First-principles data

Formula	Space group	System	Theory	Distance from N to Zn (the 3 nearest Zn) [Å]	Stretching force constant between N and Zn (the 3 nearest Zn) [eV/Å²]	Distance from N to Zn (the 4th nearest Zn) [Å]	Stretching force constant between N and Zn (the 4th nearest Zn) [eV/Å²]
wurtzite ZnO	P63mc	N_{O} defect, q = -1	DFT-HSE06	1.91	10.6	1.92	10.0